Simulation summary

When rhombohedral LiAgTa2O6 in R3 (-1.5% (0001) biaxial strain) is calculated with PBEsol (remark: doubtful), the directionally averaged hole effective mass (harmonic mean) is 1.703 m₀.